* RuCo2Cu (R3m), Mn substituting for Co (site 4 of 4), 25% Mn: MS1 DOS near E_F (about ±0.4 eV) 0.985 states/eV per atom, spin polarization near E_F -22.01 %, total spin magnetic moment of the cell 8.339 Bohr magnetons, maximum spin magnetic moment on a single atom 3.031 Bohr magnetons
* L12 PdCu3, (311) facet, 6.6 Å slab: HISS (remark: doubtful: it includes the strain energy of another functional's geometry) surface energy σ 1.57 J/m²
* Ta2Ni3Zn (P6_3/mmc, hexagonal), (10-10) facet, 4.2 Å slab: AM05 (remark: doubtful: it includes the strain energy of another functional's geometry) surface energy σ 3.10 J/m²
* YZr4N4 (I4/m, tetragonal), P_N center, 1 of 16 replaced: r²SCAN+D3(BJ) (remark: doubtful: it includes the strain energy of another functional's geometry) ΔE_sub 2.48 eV
* PtTe5 (P2/m, monoclinic), (100) facet, 20.4 Å slab: r²SCAN+SOC vacuum work function 4.93 eV
* ZnIn8 (I4/mmm, tetragonal), (101) facet, 8.2 Å slab: DFT (r2SCAN) (remark: doubtful: it includes the strain energy of another functional's geometry) surface energy σ 0.34 J/m²
* YZr2N3 (I4/mmm), (001) surface, 20.9 Å film: DFT (r2SCAN) surface energy σ 1.70 J/m²
* Fe3Si4 (C2/m, monoclinic): DFT (r2SCAN) (remark: doubtful: it includes the strain energy of another functional's geometry) E_f -0.04 eV per atom
* V3RuTe6 (R-3, rhombohedral): BEEF-vdW (remark: not the ground state; doubtful: the cell and its end members may not have kept one structure) energy of mixing ΔE_mix (reference states: Ru2Te3 and V2Te3, both in space group R-3) 13.37 meV per atom
* NbPtCu4 (F-43m, cubic), Au_Cu center, 1 of 16 replaced: r²SCAN+SOC (remark: doubtful: it includes the strain energy of another functional's geometry) ΔE_sub 0.52 eV
* Sr2ZnNAs (P2_1/m, monoclinic): PET-OMAD-S (machine-learned potential) compression modulus 53 GPa
* Pt3S2Se2Te2 (C2/m, monoclinic): DFT (PBEsol) lowest q = 0 optical phonon frequency ν_opt (minus sign if imaginary) 46.95 cm⁻¹